[r2SCAN+rVV10] γ-AgI (111)B covered by hexagonal MoTe2 (0001): work of separation = 0.256 J/m², shortest distance across = 2.80 Å, interface dipole = -1.08 eV